{"compound": "trigonal LaMnAsO6", "space_group": "P312, no. 149", "method": "r2SCAN", "density [g/cm³]": 5.50, "energy relative to competing phases [meV per atom]": 31, "cohesive energy per atom [eV atom⁻¹]": 5.39}
{"compound": "tetragonal RhOF3", "space_group": "P42/mnm, no. 136", "method": "r2SCAN+rVV10", "density [g/cm³]": 4.93, "cohesive energy per atom [eV atom⁻¹]": 3.54}
{"compound": "tetragonal Fe4IrAl8", "space_group": "I4/mmm, no. 139", "method": "r2SCAN", "density [g/cm³]": 6.43, "energy relative to competing phases [meV per atom]": 31, "cohesive energy per atom [eV atom⁻¹]": 4.57, "electronic DOS g(EF) [per eV per atom]": 0.15}
{"compound": "CsCuZrS3", "space_group": "Cmcm", "method": "PBE", "density [g/cm³]": 4.34, "energy relative to competing phases [meV per atom]": -78, "cohesive energy per atom [eV atom⁻¹]": 4.57}
{"compound": "monoclinic KLa2CuSe6", "space_group": "C2/c, no. 15", "method": "r2SCAN", "density [g/cm³]": 5.02, "energy relative to competing phases [meV per atom]": 3, "cohesive energy per atom [eV atom⁻¹]": 4.27}
{"compound": "Sr2HgS3", "space_group": "Cmcm", "method": "r2SCAN", "density [g/cm³]": 4.72, "energy relative to competing phases [meV per atom]": 31, "cohesive energy per atom [eV atom⁻¹]": 3.86}
{"compound": "hexagonal Ta4Fe3", "space_group": "P6/mmm, no. 191", "method": "r2SCAN", "density [g/cm³]": 14.12, "cohesive energy per atom [eV atom⁻¹]": 6.61, "electronic DOS g(EF) [per eV per atom]": 0.726}
{"compound": "rhombohedral LiGdN2H2", "space_group": "R-3m, no. 166", "method": "r2SCAN+rVV10", "density [g/cm³]": 5.53, "energy relative to competing phases [meV per atom]": 90, "cohesive energy per atom [eV atom⁻¹]": 4.28}
{"compound": "monoclinic LaLu3O6", "space_group": "P21/m, no. 11", "method": "r2SCAN", "density [g/cm³]": 9.28, "energy relative to competing phases [meV per atom]": 41, "cohesive energy per atom [eV atom⁻¹]": 7.18}
{"compound": "hexagonal SrO2", "space_group": "P63/mmc, no. 194", "method": "r2SCAN", "density [g/cm³]": 3.99, "energy relative to competing phases [meV per atom]": 85, "cohesive energy per atom [eV atom⁻¹]": 4.50, "experiment": "SrO2 (I4/mmm): density = 4.78 g/cm³"}
{"compound": "hexagonal CaY2Ni2", "space_group": "P63/mmc, no. 194", "method": "r2SCAN+rVV10", "density [g/cm³]": 4.17, "cohesive energy per atom [eV atom⁻¹]": 4.35}
{"compound": "orthorhombic Li4Sr3Sb4", "space_group": "Immm, no. 71", "method": "r2SCAN", "density [g/cm³]": 4.48, "cohesive energy per atom [eV atom⁻¹]": 3.03, "electronic DOS g(EF) [per eV per atom]": 0.09, "experiment": "density = 4.52 g/cm³ (single crystal, measured density)"}